DFT results

ωB97X-D3(BJ) predicts that gaseous MgCp2(NH3) (name: amminebis(cyclopentadienyl)magnesium) has a shortest Mg–C bond length (central atom to ligand) of 2.358 Å, a longest center-to-ligand Mg–C distance of 2.533 Å, a Mg-N internuclear distance of 2.201 Å, a cyclopentadienyl–magnesium–cyclopentadienyl angle of 147 deg, a smallest Cp(centroid)–Mg–N angle of 105 deg and a maximum Cp–Mg–N angle of 108 deg.